Simulation summary

## Sn5Zn2Se3Te4 (Imm2)
PET-MAD-S 1.6 (machine-learned potential) results
remark: without LO-TO splitting
highest-frequency Γ mode without LO–TO splitting: 224 cm-1

## In2B3N3P2 (I-4m2)
PET-OMat-S (machine-learned potential) results
remark: without LO-TO splitting
highest-frequency Γ mode without LO–TO splitting: 964 cm-1